Compound & Space group & Case & Theory & Remark & Result \\
\hline
a C dangling bond (backed by three Si) with added O near the interface of SiO2 on the polar faces of 4H-SiC & - & 0.9 Å into the 4H-SiC from interface 2, the C face, (000-1), of 4H-SiC against SiO2 & DFT (r2SCAN) & one site in one model; the site was built around H, so may be tight; a lower structure may be missing; not checked against measurements & binding energy (positive if bound) relative to a free O atom (charge 0 before and after) 3.97 eV; binding energy (positive if bound) relative to a free O atom (Fermi level at the VBM of 4H-SiC) 4.21 eV; binding energy (positive if bound) relative to a free O atom (Fermi level at mid-gap of 4H-SiC) 3.97 eV \\
wurtzite GaN & P63mc & Mn on Ga's site next to a vacancy of N, net spin 3 μB at charge +2 and 4 μB at charge +1 & DFT (r2SCAN) & such values missed their lab check & emission width at 0 K (electron capture at charge +2) 0.38 eV \\
hafnium(IV) silicate (HfSiO₄) & I4₁/amd, no. 141 & P_Si-Al_Si, charge +1, spin 1/2, about Cs symmetry, nucleus: O with 1 Si at 1.63 Å and 2 Hf at 2.11 to 2.31 Å, 2.77 Å from the atom with the most spin, mean of 2 alike & DD-PBE0 on HSE06 geometries & - & isotropic ¹⁷O hyperfine coupling a -5.44 MHz; axial ¹⁷O hyperfine coupling b (A∥ = a + 2b) -5.52 MHz; quadrupole coupling eQVzz/h of ¹⁷O 2.95 MHz; net spin on the atom (in its Voronoi cell) 0.029 electrons \\
non-polar orthorhombic (Pbcn) ZrO2 with Sc on 6.25% of the cation sites and Cl on 3.12% of the anion sites & - & stress-free, one quasi-random Zr30Sc2O62Cl2 cell & r2SCAN+rVV10 & not checked against measurements & shortest edge of the pseudocubic cell 5.042 Å; middle edge of the pseudocubic cell 5.219 Å; longest edge of the pseudocubic cell 5.647 Å \\
tantalum heminitride (Ta₂N) & P3̄1m, no. 162 & interstitial He (Heᵢ) diffusion & RPBE on rescaled r2SCAN geometries & not checked against measurements; reaching this path from the most stable site may cost more & migration barrier for diffusion in three dimensions (without zero-point energy) 0.57 eV; migration barrier for diffusion in three dimensions (with zero-point energy from r2SCAN) 0.56 eV \\
N on O's site near the interface of amorphous HfO2 on amorphous InGa3Zn2O8 & - & 0.6 Å into the amorphous InGa3Zn2O8 from interface 1 & hybrid DFT (HSE06) & one site in one model; the glass itself may hold the carrier; includes a wider rearrangement of the stack; this method missed its lab check & transition level above valence band of amorphous InGa3Zn2O8 (+3/+2) 2.46 eV; transition level above valence band of amorphous InGa3Zn2O8 (+2/+1) 2.74 eV; transition level above valence band of amorphous InGa3Zn2O8 (+1/-1) 2.75 eV \\
amorphous SiOCN with 11% H (modelled as Si40O40N18C10H14) & - & reaction Si-N + H2S → Si-SH + H-N of one molecule with one Si-N bond, at one 1.74 Å bond picked as typical, with the attacked Si bonded to 2 O and 2 N, and the leaving N to 3 Si at angles of 107° and 124° to the bond & r2SCAN on r2SCAN+rVV10 geometries & not checked against measurements; the glass is a bond-switching model & energy of the molecule beside the bond before it reacts (relative to the free gas and the empty glass) -0.30 eV \\
Pca2₁ Hf₀.₅Zr₀.₅O₂ with 3.12% Ba on cation sites, compensated by vacancies on 1.56% of O sites & - & (111) film with ε_xx = ε_yy = +2% in the film plane, one Zr₁₆Hf₁₅BaO₆₃ SQS supercell, homogeneous reversal via space group Pbcm, O atoms traversing the cation planes & DFT-LDA & not checked against measurements & switching barrier 155.5 meV per formula unit; energy of the reversed state relative to the start, with the dopants left in place 3.0 meV per formula unit; spontaneous polarization (half the charge switched along c) 67.1 μC/cm² \\